At the r2SCAN level, a near-interface O vacancy with 2 incorporated H atoms in an amorphous Al2O3/bixbyite In2O3(001) stack (7.3 Å into the bixbyite In2O3 from interface 1) (remark: one site in one model; shallow levels aren't counted; the passivant doesn't stay bonded at the defect) shows a most stable charge state for EF at the bixbyite In2O3 VBM of 4 e and a stable defect charge at EF − E_VBM = Eg in bixbyite In2O3 of 2 e.